First-principles data

With r²SCAN+rVV10, we obtain for NiSr2 (space group P-3m1) a max. atomic moment of 0.31 Bohr magnetons, a Js of 0.00 T, an unsigned degree of spin polarisation at EF of 0.00 % and an energy change from FM to the most stable non-FM ordering of -10 meV per magnetic atom.
With r²SCAN, we obtain for La2SnO (space group Cmcm) a net magnetic moment μ of 0.00 μB per atom.
With r²SCAN, we obtain for Al2Pt3Si4 (space group P-3m1) a mean atomic volume of 16.2 Å³ per atom.
With HSE06, with the vacuum from r²SCAN+rVV10, we obtain for NbCuF8 (001) (space group C2/m) an ionization energy I from DFT-HSE06 of 11.78 eV and a hybrid-functional (HSE06) electron affinity at the most stable facet of 7.94 eV.
Calculations on SrLaGaZrO6 (space group P21) with HSEsol yield a calculated smallest direct gap of 6.31 eV, a calculated band-gap energy (incl. SOC) of 6.30 eV, a mass per unit volume of 6.45 g cm⁻³ and an energy above the convex hull of competing phases of 20 meV per atom.
With HSE06, we obtain for Hf3Ge7TcSiF32 (space group Pm) a calculated VBM–CBM gap of 4.33 eV.
Calculations on α-Bi2O3 with a fit to the RPA's screening (on r²SCAN's bands) yield a screening parameter μ of 1.29 Å⁻¹.
With r²SCAN+rVV10, we obtain for ScPd2LiTe2 (0001) (space group R-3m) (remark: may be polar) a surface energy per unit area of 0.70 J/m^2.
Calculations on W7Mo4Tc2Pb (space group P4/nmm) with r²SCAN+rVV10 yield an elongation of the crystal's equilibrium form of 1, a surface area fraction of the dominant form on the equilibrium crystal shape of 82 % and a weighted surface energy of the Wulff shape of 0.98 J/m^2.
With r²SCAN, we obtain for V2Tl3RbO7 (space group P3m1) a mass per unit volume of 6.30 g cm⁻³.
With r²SCAN, we obtain for W3TaCuS8 (space group P6_3/mmc) a calculated smallest direct gap of 1.32 eV.
Calculations on Al2NbTi (space group Amm2) with r²SCAN yield an average energy of a set of vacancies of 2.17 eV.
With r²SCAN, we obtain for (NH4)2C2O4·H2O (space group P2_12_12) a net magnetic moment μ of 0.00 μB per atom.
With HSE06, we obtain for LuYCl6 (space group Fdd2) a calculated VBM–CBM gap of 6.24 eV.
With r²SCAN, we obtain for Al4CuFe3 (space group P4/mmm) a mass per unit volume of 5.49 g cm⁻³, an energy above the convex hull of competing phases of 29 meV per atom, an E_coh of 4.25 eV atom⁻¹ and a N(EF) of 0.31 per eV per atom.
Calculations on SiAs2O5 (space group P2_1) with HSEsol yield a calculated smallest direct gap of 5.45 eV, a calculated band-gap energy (incl. SOC) of 5.34 eV, a mass per unit volume of 3.56 g cm⁻³ and an energy above the convex hull of competing phases of 51 meV per atom.
With HSE06, we obtain for Nb2O5 (space group P2_12_12) a calculated VBM–CBM gap of 3.27 eV. Experimentally, Nb2O5 (phase not stated) has a band gap of 3.4 eV (n-type).
With r²SCAN, we obtain for SrCu2B2O6 (space group I-42m) a bulk elastic modulus of 79 GPa.
Calculations on RuBiS (space group Pc) with r²SCAN yield a shear elastic modulus of 76 GPa and a Young's modulus of elasticity of 190 GPa.
With r²SCAN, we obtain for V3C2As2 (space group P63/mmc) an E_f of -0.38 eV atom⁻¹.
Calculations on TaRu3C (space group Pm-3m) with PBEsol yield a mass per unit volume of 12.81 g cm⁻³, an energy above the convex hull of competing phases of 181 meV per atom and a N(EF) of 0.66 per eV per atom.
Calculations on CaPd2O5 (space group Pbam) with r²SCAN yield a mass per unit volume of 6.03 g cm⁻³, an energy above the convex hull of competing phases of 75 meV per atom and an E_coh of 4.23 eV atom⁻¹.
Calculations on Zr2O5H2 (space group P2_1/c) with r²SCAN yield a bulk elastic modulus of 110 GPa.
With r²SCAN, we obtain for TaY5N6 (space group C2/c) an E_f of -1.83 eV atom⁻¹.